compound & symmetry & system & theory & remark & result \\
\hline
gallium nitride & - & chromium-for-gallium substitution, charge -1, spin 2, about C3v symmetry, nucleus: N with 3 Ga at 1.92 Å and 1 Cr at 2.02 Å, 2.02 Å from the atom with the most spin & DFT-HSE06 & - & ¹⁴N Fermi contact hyperfine constant -3.09 MHz; dipolar hyperfine coupling T of ¹⁴N (A∥ = A$_{iso}$ + 2T) -0.32 MHz; ¹⁴N nuclear quadrupole coupling constant -1.12 MHz; EFG asymmetry parameter η 0.00; site spin magnetisation (Voronoi-cell integration) 0.027 electrons; site-projected net spin of s character (PAW sphere) -0.005 electrons \\
boron nitride & F-43m, no. 216 & defect pair of a beryllium-for-boron substitution and a nitrogen vacancy defect, charge +1, spin 1/2, about C3v symmetry, nucleus: N with 4 B at 1.49 to 1.61 Å, 1.49 Å from the atom with the most spin, mean of 3 alike & r²SCAN on HSE06 geometries & in a test radical the isotropic part was over 25% off the all-electron value & ¹⁴N Fermi contact hyperfine constant 0.94 MHz; dipolar hyperfine coupling T of ¹⁴N (A∥ = A$_{iso}$ + 2T) 1.28 MHz \\
aluminum nitride & - & defect pair of a hafnium-for-aluminum substitution and a scandium-for-aluminum substitution, charge 0, spin 1/2, about C1 symmetry, nucleus: N with 3 Al at 1.87 to 1.90 Å and 1 Hf at 2.09 Å, 4.88 Å from the atom with the most spin & DFT-HSE06 & - & ¹⁴N Fermi contact hyperfine constant 9.33 MHz; dipolar hyperfine coupling T of ¹⁴N (A∥ = A$_{iso}$ + 2T) 1.39 MHz; ¹⁴N nuclear quadrupole coupling constant -0.91 MHz; EFG asymmetry parameter η 0.15; site spin magnetisation (Voronoi-cell integration) 0.029 electrons; site-projected net spin of s character (PAW sphere) 0.003 electrons \\
β-silicon nitride & - & rhodium-for-silicon substitution, charge -2, spin 3/2, about Cs symmetry, nucleus: N with 3 Si at 1.71 to 1.74 Å, 4.53 Å from the atom with the most spin & DFT-HSE06 & - & ¹⁴N Fermi contact hyperfine constant 1.25 MHz; dipolar hyperfine coupling T of ¹⁴N (A∥ = A$_{iso}$ + 2T) 0.23 MHz; ¹⁴N nuclear quadrupole coupling constant -2.35 MHz; EFG asymmetry parameter η 0.22; site spin magnetisation (Voronoi-cell integration) 0.012 electrons; site-projected net spin of s character (PAW sphere) 0.001 electrons \\